Computed values

We ran HSE06-D3//r2SCAN+rVV10 on 1,2,4-triazole adsorbed on dried amorphous SiO2, with strained, exposed Si and 1.4 free OH per nm² (coverage 0.69 per nm², intact) (remark: the same calculation in r2SCAN+rVV10 missed its lab check; one small patch, and a learned potential made the glass; the surface is metastable, as it has a lower form) and found that its energy of adsorption, negative when adsorption is favorable is -1.75 eV. We ran r2SCAN on the 12 Ga atoms in a-InGaZnO (In:Ga:Zn = 4:1:1) (defect-free, quenched sample 1) (remark: such values missed their lab check; a learned potential made the glass) and found that its average absolute nuclear quadrupole coupling constant C_Q of ⁷¹Ga across all sites is 17.5 MHz, its average absolute nuclear quadrupole coupling constant (C_Q) of ⁷¹Ga for the 6 sites with 4-fold oxygen coordination is 17.6 MHz and its average absolute nuclear quadrupole coupling constant (C_Q) of ⁷¹Ga for the 6 sites with 5-fold oxygen coordination is 17.3 MHz. When the gas-phase dissociative electron attachment e⁻ + AlMePh → AlPh⁻ + CH3 is calculated with r2SCAN-D4//ωB97X-D3(BJ) (remark: not checked against measurements), the thermochemical threshold Eth(0 K) is 1.46 eV. When interstitial N next to interstitial N in wurtzite GaN in P63mc (charge +2, Cs symmetry, local vibrational mode: the 8th highest of 8 found about its light atoms, in a phonon gap) is calculated with r2SCAN (remark: the defect has a further local mode, which wasn't calculated), the kinetic energy fraction of the mode localized on a Ga neighbor at 1.93 Å from the defect N is 0.02 and the angle of the mode eigenvector to the crystallographic c axis at one of the defect's two nitrogen atoms is 76 °. When monoclinic P21/c HfO2 co-doped with La (3.12%) and Nb (3.12%) on the cation sublattice (stress-free, one quasi-random Hf30LaNbO64 cell) is calculated with r2SCAN, the mean static relative permittivity at constant strain is 18.6, the lowest eigenvalue of the clamped static dielectric tensor is 15.2, the middle principal static relative permittivity at fixed strain is 19.4 and the largest principal static dielectric constant at fixed strain is 21.3. We ran r2SCAN+rVV10 with HSE06 band edges on a Cr_{In} center in InSb (in the growth that favours it most, with chemical potentials relative to the elements of -0.3 eV for Cr and -0.41 eV for In) (remark: an unsure finite-size correction; not checked against measurements) and found that its defect formation energy ΔHD,q (q = 0, EF = EV) is 1.42 eV, its defect formation energy ΔHD,q (q = -1, EF = EV) is 1.87 eV, its defect formation energy ΔHD,q (q = -2, EF = EV) is 2.87 eV and its formation energy for EF in the middle of the band gap is 1.42 eV. We ran r2SCAN on an O atom (bonded to 2 In and 1 Ga; 3.69 Å from the defect) at an O vacancy holding one H (charge -1; as H on metal; the missing O was bonded to 2 Ga and 1 Zn; nearest metals Ga at 1.4 Å, Ga at 1.4 Å, Zn at 1.9 Å, Ga at 3.8 Å and In at 3.8 Å) in InGaZnO4 in a low-density amorphous state at 5.24 g/cm³ (remark: not checked against measurements; a learned potential made the glass; metals trap two of the electrons, and in HSE06 such forms are almost never as stable as charge +1; without the cell's charged background, about 0.2 eV higher per unit of positive charge; with the core hole its sign may differ) and found that its initial-state O 1s binding energy relative to the average for oxygen in the defect-free film is 0.24 eV and its initial-state oxygen 1s core-electron binding energy minus that of the same atom without the defect is -0.07 eV. We ran r2SCAN+rVV10 on 1L-MoS2 after adsorption of 5.7 H/nm² (1.40 nm² cell) (remark: this coverage is unstable against its neighbours, or a lower structure was missed) and found that its mean atoms-in-molecules (AIM) charge by Bader partitioning for added H with Mo coordination number 3 is -0.32 e and its mean H-Mo bond length for added H bonded to 3 Mo is 1.888 angstrom. We ran HISS on near-interface oxygen vacancy in a-HfO2/a-InGaZnO4 (2.8 Å into the amorphous InGaZnO4 from interface 2, at a site bonded to 1 Ga + 2 In + 1 Zn, Fermi level at the VBM of amorphous InGaZnO4, against O2 molecules) (remark: one site in one model; not checked against measurements) and found that its E_f (q = 0) is 4.33 eV. When a Pt_{Al} center in sapphire (Al2O3) is calculated with DD-RSH-CAM (remark: spin-orbit coupling matters here, and is left out; not converged with the cell's size; less sure for a partly filled d or f shell; the carriers may be the host's own; a charge may not be stable; the host's gap may be too wide), the ε(3+/2+) − Ev is 0.61 eV and the Ec − ε(3+/2+) is 9.37 eV. We ran ωB97M(2)//PBE0-D3(BJ) on the gas-phase reaction SiMe3(Me-amd) → SiMe2(Me-amd) + Me (Me-amd: N,N'-dimethylacetamidinato) and found that its bond strength as the dissociation enthalpy at T = 298 K is 356.5 kJ/mol. We ran PBE0-D3(BJ)/SMD//B3LYP-D4 on the aqueous cleavage of the Si-O bond of Si(OSiH3)3-OH (a cluster model of SiO2) by H2SO4 (3 further explicit waters, etchant at 1 mol/L, its parts already together, associative path) (remark: this method missed its lab check; the change with temperature is unreliable) and found that its log10 of the Eyring rate constant per bond (s⁻¹) at 80 °C and 1 M preassociated etchant is -0.7 and its log10 of the Eyring rate constant per bond (s⁻¹) at 160 °C and 1 M preassociated etchant is -0.1. We ran HSE06 on r2SCAN+rVV10 geometries on polar orthorhombic (Pca21) ZrO2 with Al on 6.25% of the cation sites and compensating vacancies on 1.56% of the O sites ((111) film at -1% biaxial strain, one quasi-random Zr30Al2O63 cell, uniform polarization reversal with the polar and spacer layers swapping roles) (remark: the polar phase is strongly distorted) and found that its theoretical energy band gap (at the transition state) is 5.13 eV. We ran r2SCAN+rVV10 on a neutral P atom on C's site in H-covered 4H-SiC(000-1) (0.98 nm² cell) (remark: a state is metallic, and so sensitive to the k-mesh; its k-points omit Γ, so the gap may be too wide) and found that its theoretical gap of the thin slab with its surface states (with P in the third atomic layer) is 0.00 eV and its theoretical gap of the thin slab with its surface states (with P in the fifth atomic layer) is 0.00 eV. We ran r2SCAN+rVV10 on NH3 on F/H-terminated AlN(10-10) (one F atop every surface Al, one H atop every surface N) (coverage 1.08 per nm², intact) and found that its Bader charge on the adsorbate (net, positive for electron loss) is 0.06 e and its adsorption-induced vacuum level shift is -0.70 eV. When thermal atomic layer deposition of Rh on Rh(111) using [RhCl(CO)2]2 and CH3CH2OH (doses: 10 Pa for 2 s then 100 Pa for 10 s, with 5 s purges) is calculated with a mean-field microkinetic model on rev-vdW-DF2 (worse than guessing on published processes) (remark: this model missed its lab check; the model has no sink for the precursor's carbon, so any that stays limits growth; no growth of Rh; that may be false, as this functional puts deposition too far uphill), the net per-cycle Rh growth at 100 °C is 0.00 atoms/nm² and the net per-cycle Rh growth at 200 °C is 0.017 atoms/nm².